Simulation summary

* Mg3Hg2Se5 in #119: PBEsol B0 49 GPa
* Pt5Zn in #123: PBEsol B0 257 GPa
* Ru5Ga in #65: PBEsol B0 279 GPa
* CoNi2AgAl4 in #123: SevenNet-0 (machine-learned potential) B0 142 GPa